r2SCAN+rVV10 run on TiCu3NaTe4 (P-43m) finished: convex hull distance ΔE_hull = 62 meV/atom, E_coh = 3.62 eV atom⁻¹, density = 5.33 g/cc, ΔHf (incl. SOC) = -0.452 eV atom⁻¹